First-principles data

Formula & Symmetry & Case & Method & Remark & Lowest value of q among the stable charge states [e] \\
\hline
MgZnSe2 & P-4m2 & substitutional Ta impurity at the Mg site (Ta_Mg), ordered alloy & DD-RSH-CAM & a charge may not be stable & -1 \\
Zn2SnO4 & P4122 & Mg on Sn's site & DD-RSH-CAM & - & -2 \\
Al7BN8 & Cm & substitutional C impurity at the Al site (C_Al), ordered compound, not a random alloy, Wyckoff site 4b, 4 × N at d_avg = 1.90 Å & r2SCAN with HSE06 band edges & this method missed its lab check & -3 \\
baddeleyite (ZrO2) & - & W interstitial (W_i) & hybrid DFT (HSE06) & a lower state may be missing; a further charge may be stable; this method missed its lab check & -2 \\
alpha-As2Se3 & - & substitutional Sr impurity at the As site (Sr_As), Wyckoff position 4e, coordinated by 3 Se at 2.42 Å on average & r2SCAN+rVV10 with HSE06 band edges & a further charge may be stable; this method missed its lab check & -1 \\
In3AlAs4 & P-43m & substitutional Pt impurity at the Al site (Pt_Al), ordered alloy & DD-RSH-CAM & - & -1 \\
GaAl7N8 & Cm & Cr interstitial (Cr_i), ordered alloy & DD-RSH-CAM & a lower state may be missing; a charge may not be stable; this method missed its lab check & -2 \\
rutile MgF2 & - & Pt interstitial (Pt_i) & hybrid DFT (HSE06) & a further charge may be stable; a lower state may be missing; this method missed its lab check & -2 \\
α-MoTe2 & - & substitutional Pb impurity at the Mo site (Pb_Mo) & r2SCAN+rVV10 with HSE06 band edges & a charge may not be stable; a further charge may be stable & -2 \\